Computed values

rev-vdW-DF2 gives the reaction Ir(acac)(CO)2* → Ir(CH3C(O)CC(CH3)O)(CO)2* + H* on Ir(211) precovered with 1.6 acac per nm² (1.82 nm² cell, acac: acetylacetonate) (remark: this method missed its lab check on clean surfaces' barriers; the layer has a lower arrangement that the search missed; the layer rearranges into a higher form than its reference, and a lower one may exist; the search may have missed a lower arrangement of the layer) a saddle-point energy with respect to the gaseous reactant of -2.99 eV and a ΔETS relative to the clean surface (gas-phase reference for both) of 0.33 eV. RPBE//rev-vdW-DF2 gives the reaction Ti(N(CH3)2)3(Cp)* → Ti(N(CH3)2)3* + (Cp)* on Si-terminated C54-TiSi2(111) precovered with 7.7 CH3 per nm² (1.82 nm² cell) (remark: the surface itself rearranges; only an estimate, as no saddle converged) a saddle-point energy with respect to the gaseous reactant of 2.96 eV. optB88-vdW//rev-vdW-DF2 predicts that the reaction TiF4* → TiF3* + F* on Al-terminated γ-TiAl(110) precovered with 3.7 CH3CH(CH2)CH3 per nm² (1.37 nm² cell) (remark: the same calculation in rev-vdW-DF2 missed its lab check on clean surfaces' barriers; the surface itself rearranges; may include a further rebuilding of the surface; any barrier to entering the layer is left out) has a saddle-point energy with respect to the gaseous reactant of -1.18 eV. rev-vdW-DF2 gives the elementary step MoO2Cl2* → MoOCl2* + O* on the Si termination of Mo3Si(110) at 17.7 nm⁻² Mo precoverage (1.35 nm² cell) (remark: this method missed its lab check on clean surfaces' barriers; the barrier may be far too high, as the path may not begin at the reactant's lowest pose) a saddle-point energy with respect to the gaseous reactant of -6.90 eV. rev-vdW-DF2 gives the reaction Rh(EtCp)(CO)2* → Rh(CO)2* + (EtCp)* on Rh(111) precovered with 7.6 CO per nm² (1.57 nm² cell) (remark: this method missed its lab check on clean surfaces' barriers; any barrier to entering the layer is left out; only an estimate, as no saddle converged) a saddle-point energy with respect to the gaseous reactant of 0.03 eV. optB88-vdW//rev-vdW-DF2 predicts that the reaction SiH2I2* → SiH2I* + I* on Si-terminated tetragonal MoSi2(112) precovered with 4.0 PF3 per nm² (1.24 nm² cell) (remark: the same calculation in rev-vdW-DF2 missed its lab check on clean surfaces' barriers; the layer has a lower arrangement that the search missed; the surface itself rearranges; counts from the reactant's rearranged layer; the top may be too high, as its layer is in a higher form than the reactant's; the search may have missed a lower arrangement of the layer; any barrier to entering the layer is left out; only an estimate, as no saddle converged) has a saddle-point energy with respect to the gaseous reactant of -0.27 eV. r2SCAN+rVV10//rev-vdW-DF2 gives the reaction Ru(EtCp)2* → Ru(EtCp)* + (EtCp)* on Ru(10-15) precovered with 11.8 H per nm² (1.69 nm² cell) (remark: the same calculation in rev-vdW-DF2 missed its lab check on clean surfaces' barriers) a saddle-point energy with respect to the gaseous reactant of -1.73 eV and a ΔETS relative to the clean surface (gas-phase reference for both) of 1.84 eV. r2SCAN+rVV10//rev-vdW-DF2 gives the reaction AlH3(N(CH3)3)* → AlH3* + N(CH3)3* on Al-terminated Al3Ti(110) precovered with 10.0 Cl per nm² (1.4 nm² cell) (remark: the same calculation in rev-vdW-DF2 missed its lab check on clean surfaces' barriers; the layer has a lower arrangement that the search missed; the barrier may be too high, as the path starts above the reactants' lowest state; the saddle has no imaginary mode on a rigid slab; the surface itself rearranges; the layer rearranges into a higher form than its reference, and a lower one may exist; may include a further rebuilding of the surface) a saddle-point energy with respect to the gaseous reactant of 0.53 eV and a ΔETS relative to the clean surface (gas-phase reference for both) of 1.50 eV.